DFT results

Q: What does r2SCAN meta-GGA give for monoclinic RuTi4Zr (C2/m, No. 12)?
A: The mean Zr Bader volume is 17.2 Å³, the mean Ti Bader volume is 14.6 Å³ and the mean Ru Bader volume is 27.8 Å³.

Task: estimate the r²SCAN+rVV10 result for orthorhombic AgAc2RbS4 (Cmcm, No. 63).
Answer: mean Rb Bader volume 28.6 Å³, mean Ag Bader volume 21.3 Å³, mean Ac Bader volume 24.8 Å³ and mean S Bader volume 33.8 Å³

Q: What does r2SCAN meta-GGA give for tetragonal ReBaO4 (I4_1/a, No. 88)?
A: The mean Ba Bader volume is 23.8 Å³, the mean Re Bader volume is 13.0 Å³ and the mean O Bader volume is 16.3 Å³.

Q: What does r²SCAN+rVV10 give for tetragonal Ba2As (I4/mmm, No. 139)?
A: The mean Ba Bader volume is 32.6 Å³ and the mean As Bader volume is 46.0 Å³.

Task: estimate the r2SCAN meta-GGA result for tetragonal PtFe5 (P4/mmm, No. 123).
Answer: mean Fe Bader volume 11.4 Å³ and mean Pt Bader volume 18.1 Å³

Task: estimate the r2SCAN meta-GGA result for tetragonal Al2RhNiCo2Mn2 (P-4m2, No. 115).
Answer: mean Mn Bader volume 10.5 Å³, mean Co Bader volume 14.5 Å³, mean Ni Bader volume 15.6 Å³, mean Rh Bader volume 20.2 Å³ and mean Al Bader volume 5.8 Å³

Q: What does r2SCAN meta-GGA give for tetragonal Ir5Rh4 (I4/mmm, No. 139)?
A: The mean Rh Bader volume is 13.1 Å³ and the mean Ir Bader volume is 14.7 Å³.

Task: estimate the r2SCAN meta-GGA result for hexagonal Pb3Au2Ca3 (P-62m, No. 189).
Answer: mean Ca Bader volume 14.2 Å³, mean Au Bader volume 31.5 Å³ and mean Pb Bader volume 35.6 Å³